First-principles data

[optB86b-vdW on r2SCAN geometries] Re [P63/mmc], dissolved Ru (remark: the same calculation in r2SCAN missed its lab check on differences between solutes): Q_vac (equilibrium, from the most stable site) = 5.21 eV
[optB86b-vdW on r2SCAN geometries] molybdenum [Im-3m, cubic], W in solid solution (remark: the same calculation in r2SCAN missed its lab check on differences between solutes): Q_vac (equilibrium, from the most stable site) = 4.32 eV
[PBEsol on r2SCAN geometries] W [Im-3m], dissolved Mo (remark: the same calculation in r2SCAN missed its lab check on differences between solutes): Q_vac (equilibrium, from the most stable site) = 5.14 eV
[PBEsol on r2SCAN geometries] osmium [P6_3/mmc, hexagonal], W in solid solution (remark: the same calculation in r2SCAN missed its lab check on differences between solutes): Q_vac (equilibrium, from the most stable site) = 6.74 eV
[PBEsol on r2SCAN geometries] Ta [Im-3m], dissolved Ag (remark: the same calculation in r2SCAN missed its lab check on differences between solutes): Q_vac (equilibrium, from the most stable site) = 4.00 eV